First-principles data

According to LAK, Ag in Fm-3m (remark: not checked against measurements) has a S_F, summed over both spins of 35.9 Å⁻², an average carrier speed at the Fermi level of 15.3 ×10⁵ m/s and an electronic density of states at the Fermi energy, N(E_F) of 0.256 states/(eV atom).
At the optB88-vdW//rev-vdW-DF2 level, surface-bound CH3O on the Si-terminated (112) plane of tetragonal-phase MoSi2 (1.24 nm² cell) (remark: not checked against measurements; the surface itself rearranges; may be far too high, as forms that rebuild the surface were set aside) shows a ΔE_f per adsorbate at θ = 10.5 nm⁻² (ref. CH4(g), H2O(g), H2(g)) of 0.15 eV, a ΔE_f per adsorbate at θ = 11.3 nm⁻² (ref. CH4(g), H2O(g), H2(g)) of 0.30 eV and a ΔE_f per adsorbate at θ = 12.9 nm⁻² (ref. CH4(g), H2O(g), H2(g)) of 0.79 eV.
At the transition-state theory on optB88-vdW//r2SCAN+rVV10 level, the reaction HCOOH → CHO2* + H* (by C-H scission, on the surface's metal atoms) on bare TiN(100) (1.16 nm² cell, gas at 10 Pa) (remark: r2SCAN+rVV10 missed its lab check on sticking probabilities; with estimated vibrations) shows an Arrhenius activation energy at 250 °C, relative to the adsorbed state of 1.10 eV, a decadic logarithm of the rate coefficient in s⁻¹ for reaction out of the adsorbed state at 250 °C of 2.1, a log10 of the reverse rate constant in s⁻¹ at 250 °C of 7.9 and a log10 of the reaction probability per surface collision at 250 °C of -5.0.
According to scalar-relativistic MP2, a single gas-phase pair of neutral Ba and W atoms (lowest electronic state found, head-on collision, by centre-of-mass energy) (remark: not checked against measurements) has a distance of closest approach at 300 eV of 1.013 angstrom.